Computed values

r2SCAN+rVV10 with HSE06 band edges predicts that Ba vacancy in BaCa5Te6 (C2/m) has a (-/2-) charge transition level above the VBM of 0.49 eV and a (-/2-) charge transition level below the CBM of 1.77 eV.
DFT-HSE06 gives a zinc-on-copper substitution in MgCu2SiSe3S (Cm, #8) (remark: further charges may be stable) a (+/0) charge transition level above the VBM of 2.19 eV and a (+/0) charge transition level below the CBM of 0.03 eV.
DFT-HSE06 predicts that In on Ga's site next to a vacancy of Ga in β-Ga2O3 (C2/m) (remark: In_Ga–v_Ga can rearrange into a lower defect) has a (0/-) charge transition level above the VBM of 1.18 eV, a (0/-) charge transition level below the CBM of 3.00 eV, a (-/2-) charge transition level above the VBM of 2.10 eV and a (-/2-) charge transition level below the CBM of 2.08 eV.
r2SCAN with HSE06 band edges predicts that a vacant lead site in Pb2O3 (lead oxide) (P21/c, #14) (site multiplicity 4, Wyckoff letter e, coordinates 0.39 0.74 0.85) (remark: further charges may be stable; From another starting structure this defect rearranged the whole cell, so a lower form exists, its energies are upper limits, and its levels may be wrong) has a (0/2-) charge transition level above the VBM of 0.80 eV and a (0/2-) charge transition level below the CBM of 1.20 eV.